First-principles data

Calculations on In2Ga2SeTe3 (Fmm2) (at 4.5 GPa) with GGA-PBE yield a longest Ga bond length in the first coordination shell of 2.663 angstrom and a (V − V0)/V0 of -13.57 %.